Simulation summary

triclinic Ga3Zn6Ag2 (No. 2) by DFT-r2SCAN => reflectance at a wavelength of 450 nm 78 %, reflectance at a wavelength of 550 nm 79 %, reflectance at a wavelength of 633 nm 80 %, reflectance at a wavelength of 650 nm 81 %
monoclinic Sn6Te5Se (No. 12) by r2SCAN+rVV10 => average Bader charge of Sn 0.72 e, average Bader charge of Te -0.69 e, average Bader charge of Se -0.89 e
CsSrCl3 (P4/mbm) by r2SCAN+rVV10 => m*_DOS (electrons) 0.42 m_0, effective conduction band density of states (300 K) 6.8e+18 cm^-3, energy offset of the second conduction band from the first 0.46 eV, effective hole mass 3.9 m_0, hole density-of-states effective mass 6.9 m_0, effective DOS Nv (T = 300 K) 4.6e+20 cm^-3
hexagonal RuMgP (No. 189) by DFT-r2SCAN => reflectance at a wavelength of 450 nm 38 %, reflectance at a wavelength of 550 nm 49 %, reflectance at a wavelength of 633 nm 43 %, reflectance at a wavelength of 650 nm 43 %
La2AgAu (Pm) by DFT-r2SCAN => absorptive part of the interband relative permittivity at 3 eV 7.1, absorptive part of the interband relative permittivity at 5 eV 5.4
tetragonal InRuNi2B (No. 123) by DFT-r2SCAN => electron occupation of the 5p subshell per indium atom 2.1, occupied In 5p band center relative to the Fermi level -3.59 eV, electron occupation of the 2p subshell per boron atom 2.6, occupied B 2p band center relative to the Fermi level -4.59 eV
Li3Rh2NpSe6 (C2/m) by r2SCAN shifted to the HSE06 gap => RI (long-wavelength limit) 3.34, high-frequency dielectric constant 11.2, n(589 nm) 3.31, optical birefringence (λ → ∞) 0.484, Δn at 589 nm 0.515, threshold energy for direct absorption of 1 per micrometer 1.35 eV
rhombohedral Cu2LaSr (No. 160) by r2SCAN+rVV10 => slope of ln(magnetic moment) vs. ln(volume) -2.09, bulk modulus under hydrostatic loading 27.8 GPa
triclinic TcMo2Se4 (No. 2) by DFT-r2SCAN => resistivity–mean free path product along the worst axis 867 ×10⁻¹⁶ Ω m²
rhombohedral AlInO3 (No. 148) by DFT-r2SCAN => shear modulus 97.6 GPa, Young's modulus (Y) 254 GPa, Poisson's ratio ν 0.30, mass density 6.00 g/cm^3, bulk modulus under hydrostatic loading 209 GPa, universal anisotropy index A^U 0.53
orthorhombic Ga5Ag5Ba2 (No. 38) by DFT-r2SCAN => absorptive part of the interband relative permittivity at 3 eV 13, absorptive part of the interband relative permittivity at 5 eV 4.5
tetragonal Al2AuCr (No. 123) by DFT-r2SCAN (remark: metallic, and in good metals electrons carry most of the heat) => B/G 1.72, speed of longitudinal sound waves 5.12 km/s, shear wave velocity 2.93 km/s, vm 3.25 km/s, characteristic Debye temperature Θ 392 K, minimum lattice thermal conductivity κ_min 1.0 W/m·K
tetragonal In5FeLa (No. 123) by DFT-r2SCAN => shear modulus 36.2 GPa, Young's modulus (Y) 90.3 GPa, Poisson's ratio ν 0.25, mass density 7.47 g/cm^3, bulk modulus under hydrostatic loading 59.8 GPa, universal anisotropy index A^U 0.05
Ti4ON3 (Pm-3m) by DFT-r2SCAN => electron occupation of the 3d subshell per titanium atom 2.5, occupied Ti 3d band center relative to the Fermi level -3.86 eV, electron occupation of the 2p subshell per oxygen atom 4.9, occupied O 2p band center relative to the Fermi level -8.05 eV, electron occupation of the 2p subshell per nitrogen atom 4.2, occupied N 2p band center relative to the Fermi level -5.64 eV
triclinic C10H14B2Cl4MnN2O4 (No. 2) by r2SCAN+rVV10 => effective mass mn* for electrons 12° away from [1−10] 2.4 m_0, effective mass mn* for electrons 28° away from [110] 3.3 m_0, me* (⊥ ab) 46 m_0
orthorhombic SnNiTe (No. 31) by DFT-r2SCAN => shear modulus 45.9 GPa, Young's modulus (Y) 117 GPa, Poisson's ratio ν 0.27, mass density 7.82 g/cm^3, bulk modulus under hydrostatic loading 85.7 GPa, universal anisotropy index A^U 0.87
monoclinic C10H16O5 (No. 4) by r2SCAN+rVV10 => mean atomic volume 7.9 Å3/atom
MnTa3S6 (P6322) by DFT-r2SCAN => mean atomic volume 18.3 Å3/atom
K2PaCl4F2 (C2/m) by DFT-HSE06 => theoretical band gap 3.34 eV
ScCo2 (P63/mmc) by DFT-r2SCAN => magnetic moment 0.81 μ_B/atom
monoclinic K6IBr3Cl2 (No. 12) by DFT-HSE06 => theoretical band gap 5.39 eV
tetragonal Ga3CuAs2Te2 (No. 115) by r2SCAN+rVV10 shifted to the HSE06 gap => RI (long-wavelength limit) 3.29, high-frequency dielectric constant 10.8, n(589 nm) 3.71, optical birefringence (λ → ∞) 0.093, Δn at 589 nm 0.583, threshold energy for direct absorption of 1 per micrometer 1.01 eV
monoclinic Zn4Mg2Sr3 (No. 12) by DFT-r2SCAN => strontium 4d density of states at the Fermi energy per eV per strontium atom 0.96, zinc 3d density of states at the Fermi energy per eV per zinc atom 0.005
CrAu2 (C2/m) by DFT-r2SCAN => elastic stiffness C11 198 GPa, elastic stiffness C12 119 GPa, elastic stiffness C13 99.9 GPa, elastic stiffness C22 166 GPa, elastic stiffness C23 127 GPa, elastic stiffness C33 154 GPa